Calculated properties

- substrate-free ZrO₂ film with a thickness of 12 cation layers, cut parallel to the (011) plane of the polar Pca21 crystal, polar c axis, 1 O²⁻ moved from the negative face to the positive face per 1×2 surface supercell of 76 Å²: LDA on r2SCAN+rVV10 geometries (remark: not checked against measurements; rough, as the bare film leaves this phase) reaction energy per pair of charges placed on the surfaces, relative to the clean slab (negative if favourable) 1.441 eV